Simulation summary

formula, space group, system, method, remark, result
Fe4Co3, I4/mmm, -, PBEsol+DMFT, -, maximum dynamically screened moment of a d shell in the paramagnetic state 2.266 Bohr magnetons; max. instantaneous d moment 2.589 Bohr magnetons
CrCoPd6, P4/mmm, -, PBEsol+DMFT, not the ground state, maximum dynamically screened moment of a d shell in the paramagnetic state 4.170 Bohr magnetons; max. instantaneous d moment 4.284 Bohr magnetons
ZnCoS2, P-4m2, lattice parameters set to ZnCoSe2 values, PBEsol+DMFT, -, maximum dynamically screened moment of a d shell in the paramagnetic state 2.819 Bohr magnetons; max. instantaneous d moment 2.857 Bohr magnetons
lead manganese tungstate, Fm-3m, -, PBEsol+DMFT, -, maximum dynamically screened moment of a d shell in the paramagnetic state 4.772 Bohr magnetons; max. instantaneous d moment 4.795 Bohr magnetons
MnFe6, C2/m, uniaxially strained by +3% along [010], PBEsol+DMFT, not the ground state, maximum dynamically screened moment of a d shell in the paramagnetic state 0.719 Bohr magnetons; max. instantaneous d moment 2.180 Bohr magnetons; quasiparticle mass enhancement factor m*/mb 1.999
Ni4ZnGaN2, P-6m2, -, PBEsol+DMFT, -, maximum dynamically screened moment of a d shell in the paramagnetic state 0.171 Bohr magnetons; max. instantaneous d moment 1.120 Bohr magnetons; quasiparticle mass enhancement factor m*/mb 1.378
Fe2CoNi9, P4/mmm, -, PBEsol+DMFT, -, maximum dynamically screened moment of a d shell in the paramagnetic state 2.497 Bohr magnetons; max. instantaneous d moment 2.727 Bohr magnetons
Ni5Cu, P-6m2, +1.5% biaxial strain in the (0001) plane, PBEsol+DMFT, -, maximum dynamically screened moment of a d shell in the paramagnetic state 0.337 Bohr magnetons; max. instantaneous d moment 1.041 Bohr magnetons; quasiparticle mass enhancement factor m*/mb 2.312
LaMnGe, P4/nmm, uniaxially strained by +2% along [001], PBEsol+DMFT, -, maximum dynamically screened moment of a d shell in the paramagnetic state 2.500 Bohr magnetons; max. instantaneous d moment 2.980 Bohr magnetons
TiNiCuAl, P-3m1, -, PBEsol+DMFT, -, maximum dynamically screened moment of a d shell in the paramagnetic state 0.137 Bohr magnetons; max. instantaneous d moment 1.637 Bohr magnetons; quasiparticle mass enhancement factor m*/mb 1.188
Sc2Rh6B, Fm-3m, -, PBEsol+DMFT, -, maximum dynamically screened moment of a d shell in the paramagnetic state 0.076 Bohr magnetons; max. instantaneous d moment 1.237 Bohr magnetons; quasiparticle mass enhancement factor m*/mb 1.137
HfTa2CrC3, R3m, -, PBEsol+DMFT, -, maximum dynamically screened moment of a d shell in the paramagnetic state 0.827 Bohr magnetons; max. instantaneous d moment 2.130 Bohr magnetons; quasiparticle mass enhancement factor m*/mb 1.391
Cr3NiN, P-4m2, -, PBEsol+DMFT, -, maximum dynamically screened moment of a d shell in the paramagnetic state 0.619 Bohr magnetons; max. instantaneous d moment 2.124 Bohr magnetons; quasiparticle mass enhancement factor m*/mb 1.659
Ba2MnPtN, P4/mmm, at a pressure of 4 GPa, PBEsol+DMFT, -, maximum dynamically screened moment of a d shell in the paramagnetic state 4.101 Bohr magnetons; max. instantaneous d moment 4.197 Bohr magnetons
PtNiF2, R-3m, +1.2% biaxial strain in the (0001) plane, PBEsol+DMFT, -, maximum dynamically screened moment of a d shell in the paramagnetic state 1.926 Bohr magnetons; max. instantaneous d moment 1.945 Bohr magnetons
Zr3VS2Se6, P3m1, -, PBEsol+DMFT, -, maximum dynamically screened moment of a d shell in the paramagnetic state 1.260 Bohr magnetons; max. instantaneous d moment 2.056 Bohr magnetons; quasiparticle mass enhancement factor m*/mb 2.175
NiAu4Cu3, Pmmm, -, PBEsol+DMFT, -, maximum dynamically screened moment of a d shell in the paramagnetic state 0.320 Bohr magnetons; max. instantaneous d moment 0.990 Bohr magnetons; quasiparticle mass enhancement factor m*/mb 1.544
RhSn, Pnma, -, PBEsol+DMFT, -, maximum dynamically screened moment of a d shell in the paramagnetic state 0.026 Bohr magnetons; max. instantaneous d moment 1.133 Bohr magnetons; quasiparticle mass enhancement factor m*/mb 1.068
BaMoAsO6, P-31c, -, PBEsol+DMFT, -, maximum dynamically screened moment of a d shell in the paramagnetic state 0.775 Bohr magnetons; max. instantaneous d moment 1.634 Bohr magnetons
Ta5Ru, Cmmm, applied [010]–[100] shear of +4.5%, PBEsol+DMFT, -, maximum dynamically screened moment of a d shell in the paramagnetic state 0.025 Bohr magnetons; max. instantaneous d moment 1.524 Bohr magnetons; quasiparticle mass enhancement factor m*/mb 1.014
Mn3Ir, P63/mmc, -, PBEsol+DMFT, -, maximum dynamically screened moment of a d shell in the paramagnetic state 0.365 Bohr magnetons; max. instantaneous d moment 2.070 Bohr magnetons; quasiparticle mass enhancement factor m*/mb 1.452
Ni5GaAs, P4/mmm, -, PBEsol+DMFT, -, maximum dynamically screened moment of a d shell in the paramagnetic state 0.038 Bohr magnetons; max. instantaneous d moment 1.000 Bohr magnetons; quasiparticle mass enhancement factor m*/mb 1.367
SrRhO6Br, P312, -, PBEsol+DMFT, -, maximum dynamically screened moment of a d shell in the paramagnetic state 0.031 Bohr magnetons; max. instantaneous d moment 1.173 Bohr magnetons
Ti4CoCu, P4/mmm, -1% isotropic strain within the (110) plane, PBEsol+DMFT, -, maximum dynamically screened moment of a d shell in the paramagnetic state 0.289 Bohr magnetons; max. instantaneous d moment 1.673 Bohr magnetons; quasiparticle mass enhancement factor m*/mb 1.318